Calculated properties

| crystal | space group | system | theory | mean electron effective mass [m_e] |
|---|---|---|---|---|
| ScGe2TaO6 | Fm-3m | at 3 GPa | DFT (r2SCAN) | 0.30 |
| AlB3N4 | P3m1 | - | GFN1-xTB (tight binding) | 2.09 |
| Cd3Sn3SSe5 | P3m1 | - | PBE+D3 | 0.74 |
| Y2CdS4 thiospinel | - | at 0.5 GPa | DFT (PBEsol) | 0.22 |